{"compound": "Nb4Cu3", "space_group": "No. 191", "method": "LDA+SOC", "DOS near E_F (about ±0.2 eV) [states/eV per atom]": 0.934}
{"compound": "Ta3VC4", "space_group": "Pm-3m", "method": "r²SCAN+rVV10", "remark": "doubtful: it includes the strain energy of another functional's geometry", "heat of formation [eV per atom]": -0.66}
{"compound": "C5Ge3Si2", "space_group": "No. 160", "method": "DFT-LDA", "remark": "doubtful: it includes the strain energy of another functional's geometry", "heat of formation [eV per atom]": 0.48}
{"compound": "ScInAl2N4", "space_group": "No. 115", "system": "at 5 GPa", "method": "DD-r²SCANH", "computed direct band gap [eV]": 3.802}
{"compound": "Na2TiTeO6", "space_group": "Fm-3m", "method": "mBJ", "median optical excitation energy [eV]": 7.137}
{"compound": "MoWO4Cl4", "space_group": "No. 6", "method": "DFT (r2SCAN)", "remark": "doubtful: it includes the strain energy of another functional's geometry", "heat of formation [eV per atom]": -1.71}
{"compound": "Cu2Sn", "space_group": "No. 129", "method": "DFT (r2SCAN)", "volume [Å³/atom]": 15.7}
{"compound": "Pb4GeSn3", "space_group": "No. 35", "method": "DFT (r2SCAN)", "density [g/cm³]": 7.079, "mean nearest-neighbour distance [Å]": 2.806, "lattice parameter a [Å]": 9.320, "unit cell dimension b [Å]": 9.419, "lattice parameter c [Å]": 6.721, "average Pb-site bond length (4 nearest neighbors) [Å]": 2.929}
{"compound": "TiNbMoZn", "space_group": "P4mm", "system": "-1% uniaxial strain along [001]", "method": "DFT (r2SCAN)", "volume [Å³/atom]": 15.9}
{"compound": "CdInGaSe2Te2", "space_group": "No. 5", "system": "+1.2% uniaxial strain along [001]", "method": "AM05", "volume [Å³/atom]": 31.1}
{"compound": "Nb2W2C3", "space_group": "Imm2", "method": "DFT (PBEsol)", "lowest zone-centre optic mode frequency (negative when imaginary) [cm⁻¹]": 74.97}
{"compound": "BiTeO", "space_group": "No. 139", "method": "PET-OMAD-S (machine-learned potential)", "Hill shear modulus [GPa]": 13.98, "E_Hill [GPa]": 39.26, "C11 [GPa]": 106.9, "C12 [GPa]": 66.55, "C13 [GPa]": 41.71, "C33 [GPa]": 104.9}
{"compound": "V5Fe", "space_group": "No. 123", "method": "DFT-LDA", "DOS near E_F (about ±0.2 eV) [states/eV per atom]": 0.927}
{"compound": "LaPdCu2", "space_group": "No. 160", "method": "DFT (r2SCAN)", "density [g/cm³]": 7.994, "mean nearest-neighbour distance [Å]": 2.627, "lattice parameter a [Å]": 4.264, "lattice parameter c [Å]": 14.74, "average Pd-site bond length (10 nearest neighbors) [Å]": 2.808}
{"compound": "Cs4RbCuO2Se", "space_group": "No. 123", "method": "r²SCAN+D4", "remark": "doubtful: it includes the strain energy of another functional's geometry", "heat of formation [eV per atom]": -1.19}
{"compound": "InTaSe4", "space_group": "No. 13", "system": "-1% uniaxial strain along [100]", "method": "mBEEF", "DOS near E_F (about ±0.4 eV) [states/eV per atom]": 0.140}